With r²SCAN+rVV10, we obtain for the reaction O-Cu(acac)* + H2 → O-CuH* + Hacac (co-reactant's ligand exchange; following O-H* + Cu(acac)2 → O-Cu(acac)* + Hacac; the grafted Cu is bonded to one O of the surface) on α-cristobalite SiO2(101) with 4.9 single silanols per nm² (1.63 nm² cell) a transition-state Bader charge of the reacting Cu atom of 1.16 e. Calculations on the reaction SiH3* → SiH2* + H* (further dissociation; following SiH4 → SiH3* + H*; the grafted Si is bonded to three Cu of the surface) on Cu(111) clean surface (0.88 nm² cell) with r²SCAN+rVV10 yield a transition-state Bader charge of the reacting Cu atom of -0.05 e, a transition-state Bader charge of the reacting Si atom of 1.48 e and a transition-state Bader charge of the reacting H atom of -0.28 e.